aluminum nitride (110) (space group F$\bar{4}$3m), thickness t = 9.3 Å | DFT (r2SCAN) | surface energy γ 2.54 J m-2
Nb$_{2}$VCN$_{2}$ (001) (space group I4/mmm), thickness t = 13.4 Å | DFT (r2SCAN) (remark: doubtful) | surface energy γ 0.61 J m-2